Calculated properties

Formula	Space group	System	Theory	Remark	Result
In3Nb	No. 225	-	PBE	-	D(E) averaged from about 0.4 eV below to about 0.4 eV above EF 1.317 states/eV per atom
Al6LiSc	No. 225	-	PBE	-	D(E) averaged from about 0.4 eV below to about 0.4 eV above EF 0.340 states/eV per atom; highest zone-center phonon frequency of the computed cell 358.9 cm^-1; E_mix (ref. ScAl3 and LiAl3, both Pm-3m) 5.222 meV per atom
C2HfNb	No. 123	1/1 superlattice	RPBE	doubtful	D(E) averaged from about 0.4 eV below to about 0.4 eV above EF 0.300 states/eV per atom
Nb6GaSn	Pm-3	-	PBEsol	-	D(E) averaged from about 0.4 eV below to about 0.4 eV above EF 1.187 states/eV per atom; highest zone-center phonon frequency of the computed cell 212.7 cm^-1
B2 MoW	Pm-3m	-	PBEsol	-	D(E) averaged from about 0.4 eV below to about 0.4 eV above EF 0.529 states/eV per atom; VRH shear modulus G 144.0 GPa; Hill-averaged Young's modulus 373.2 GPa; highest zone-center phonon frequency of the computed cell 242.4 cm^-1; mixing energy relative to Mo and W in the Im-3m structure -11.41 meV per atom; isotropic Poisson ratio (VRH) 0.296
lead (Pb)	No. 225	-	LAK	-	D(E) averaged from about 0.4 eV below to about 0.4 eV above EF 0.474 states/eV per atom
Hf2CN	P4/mmm	-	PBE	-	D(E) averaged from about 0.4 eV below to about 0.4 eV above EF 0.218 states/eV per atom; E_mix (ref. HfC and HfN, both Fm-3m) -67.78 meV per atom
BiPtSe	No. 198	-	AM05	-	D(E) averaged from about 0.4 eV below to about 0.4 eV above EF 0.428 states/eV per atom